Simulation summary

## α-cristobalite SiO2(101) with 4.9 Q3 silanols (single Si-OH) per nm², reaction O-H* + Mo(NtBu)2(NMe2)2 → O-Mo(NtBu)(NHtBu)(NMe2)2* (addition across a double bond), 1.63 nm² cell
transition-state theory on rev-vdW-DF2//r2SCAN+rVV10 results
remark: not checked against measurements
log10 of the rate constant of crossing the barrier in s⁻¹ (from the adsorbed state, 100 °C): 9.2
log10 of the rate constant of crossing the barrier in s⁻¹ (from the adsorbed state, 200 °C): 10.0
log10 of the rate constant of crossing the barrier in s⁻¹ (from the adsorbed state, 300 °C): 10.4
log10 of the rate constant of crossing the barrier in s⁻¹ (from the adsorbed state, 400 °C): 10.8

## Si(100)-(2×1), with one NH2 and one H on each dimer, and every NH2 on the same side of the row, reaction N-H* + AlMe3 → N-AlMe2* + CH4 (first ligand exchange), 1.18 nm² cell
transition-state theory on RPBE//r2SCAN+rVV10 results
remark: r2SCAN+rVV10 missed its lab check on barriers
log10 of the rate constant of crossing the barrier in s⁻¹ (from the adsorbed state, 400 °C): 6.4